CuAl2-type FeGe₂, substitutional Ru impurity at the Ge site (Ru(Ge)), 1/16 substitution; r²SCAN; lattice parameter a 5.950 Å; unit cell dimension c 4.876 Å; average distance from the dopant site to its 15 nearest neighbors 2.868 Å; lattice volume change on a per-atom basis 0.203 %
intermetallic NiCu₅Al₆ (#65), neutral vacancy on the Al sublattice (V(Al)) (next to 6 Al, 6 Cu and 2 Ni), 36-atom host supercell, chemical potentials taken from the elemental phases; AM05 (remark: doubtful: it includes the strain energy of another functional's geometry); energy of formation 1.18 eV